formula	case	theory	remark	initial-state O 1s core-level binding energy shift relative to the O average in the defect-free film [eV]	initial-state contribution to the O 1s binding energy shift, referenced to the same atom with no defect present [eV]
amorphous InGaZnO4 of low density (5.53 g/cm³)	O atom (bonded to 1 In and 2 Ga; 3.87 Å from the defect) at interstitial H (charge -1; as H on metal; nearest metals Ga at 1.7 Å, Ga at 2.0 Å, Zn at 2.9 Å, Ga at 2.9 Å and Ga at 3.4 Å)	r²SCAN	not checked against measurements; a learned potential made the glass; usually not the lowest form at this charge; includes a lasting rearrangement of the glass; without the cell's charged background, about 0.2 eV higher per unit of positive charge; with the core hole its sign may differ	-0.35	-0.33